NaORb (P4/nmm, tetragonal) by r2SCAN → elastic modulus c11 72.5 GPa, elastic modulus c12 16.4 GPa, elastic modulus c13 32.2 GPa, elastic modulus c33 55.4 GPa, elastic modulus c44 14.7 GPa, elastic modulus c66 24.6 GPa
indium(I) selenide (In2Se) (C2/m, monoclinic) by r²SCAN+rVV10 → elastic modulus c11 68.9 GPa, elastic modulus c12 9.6 GPa, elastic modulus c13 19.0 GPa, elastic modulus c22 62.2 GPa, elastic modulus c23 36.7 GPa, elastic modulus c33 60.8 GPa
Au5Cu6Pd (Immm, orthorhombic) by r2SCAN → elastic modulus c11 216 GPa, elastic modulus c12 144 GPa, elastic modulus c13 140 GPa, elastic modulus c22 179 GPa, elastic modulus c23 144 GPa, elastic modulus c33 215 GPa
Fe2HfP2 (P-3m1, trigonal) by r2SCAN → elastic modulus c11 213 GPa, elastic modulus c12 78.2 GPa, elastic modulus c13 77.7 GPa, elastic modulus c33 274 GPa, elastic modulus c44 90.8 GPa, elastic modulus c14 26.4 GPa
BiMoO8PRb2 (Ibca, orthorhombic) by r2SCAN → elastic modulus c11 109 GPa, elastic modulus c12 38.1 GPa, elastic modulus c13 22.6 GPa, elastic modulus c22 112 GPa, elastic modulus c23 21.8 GPa, elastic modulus c33 79.5 GPa
ordered ScGa2.5Al0.5 (Pbam, orthorhombic) by r2SCAN → elastic modulus c11 151 GPa, elastic modulus c12 58.9 GPa, elastic modulus c13 45.6 GPa, elastic modulus c22 152 GPa, elastic modulus c23 44.7 GPa, elastic modulus c33 159 GPa
Ca2Pt2In3Sn (Cm) by r2SCAN → elastic modulus c11 118 GPa, elastic modulus c12 45.3 GPa, elastic modulus c13 49.4 GPa, elastic modulus c22 138 GPa, elastic modulus c23 73.7 GPa, elastic modulus c33 107 GPa
CuHf2Zn3 (Pmm2, orthorhombic) by r2SCAN → elastic modulus c44 84.9 GPa, elastic modulus c55 69.8 GPa, elastic modulus c66 70.2 GPa